First-principles data

Formula  Symmetry  Case  Functional  Result
Al₂As₃In₂Sb  R3m, #160  uniaxially strained by +2% along [11̄00]  r²SCAN  cell parameter a 4.296 Å; lattice constant c 41.67 Å; mass density 4.776 g/cc; mean nearest-neighbour (NN) spacing 2.548 Å; smallest first-neighbour distance of arsenic 2.449 Å; largest As–ligand distance in the first coordination shell 2.640 Å
BrNTi  Pmmn, #59  constrained to the HfNBr lattice  r²SCAN+D3(BJ)  calculated min. direct gap 0.773 eV
ScAuF4  P4/mmm  -  r²SCAN+D3(BJ)-ATM  mean atomic volume 12.9 Å³ per atom
K₂Pb₂S₃  C2/m, #12  -  r²SCAN  reciprocal of the direction-averaged inverse hole effective mass 0.548 m0